First-principles data

Task: estimate the DFT-LDA result for tetragonal TaBaO₃ (P4/mmm).
Answer: formation energy from the elements -3.29 eV atom⁻¹

Task: estimate the rVV10 result for rhombohedral AgCaSeCl (R3̄m) ((0001)-plane biaxial strain: +3%).
Answer: cell volume per atom 24.8 A^3/atom

Q: What does SevenNet-0 (machine-learned potential) give for orthorhombic PtRuMoNb (Ama2) (remark: doubtful: the cell is unstable against strain in DFT)?
A: The compression modulus is 249 GPa.

Task: estimate the DFT (r2SCAN) result for cubic YCd₂ (Fd3̄m) (constrained to the Mg₂Y lattice).
Answer: resistivity ρ at 300 K 49.3 uOhm cm

Task: estimate the MACE-MPA-0 (machine-learned potential) result for hexagonal NiMoAs (P6̄2m) (remark: without LO-TO splitting).
Answer: maximum zone-center phonon frequency (no LO-TO splitting) 264 cm^-1

Task: estimate the HISS result for orthorhombic SnLi₂K₂Te₄ (Fmm2).
Answer: calculated Eg 2.00 eV

Task: estimate the r2SCAN+D3(BJ) result for cubic HfK₂TeO₆ (Fm3̄m) (+2.4% axial strain in the [001] direction).
Answer: cell volume per atom 12.9 A^3/atom

Task: estimate the DFT (PBEsol) result for KNi2Se2 (I4/mmm) (at 12 GPa).
Answer: out-of-plane (c-axis) ρλ product 22.26 10⁻¹⁶ Ω m²